compound & functional & remark & result \\
\hline
individual H atom on the (110) surface of Cu & transition-state theory on PBEsol with r2SCAN+rVV10's prefactor & the same calculation in r2SCAN+rVV10 missed its lab check on barriers & adatom hop rate per path along the easy diffusion direction at 25 °C 1.6e+11 s⁻¹; adatom hop rate per path along the easy diffusion direction at 100 °C 4.1e+11 s⁻¹; adatom hop rate per path along the easy diffusion direction at 250 °C 1.2e+12 s⁻¹ \\
a single C adatom on W(100) & transition-state theory on PBEsol with r2SCAN+rVV10's prefactor & the same calculation in r2SCAN+rVV10 missed its lab check on barriers & adatom hop rate per path along the easy diffusion direction at 25 °C 7.3e-19 s⁻¹; adatom hop rate per path along the easy diffusion direction at 100 °C 1.4e-12 s⁻¹; adatom hop rate per path along the easy diffusion direction at 250 °C 1.9e-05 s⁻¹; adatom hop rate per path along the easy diffusion direction at 400 °C 0.18 s⁻¹ \\